Ba7Bi3O2 (space group I4/mmm), Sb substituting for Bi (9-fold site), 1 in 6 by PET-MAD-S 1.6 (machine-learned potential) -> substitution energy -0.34 eV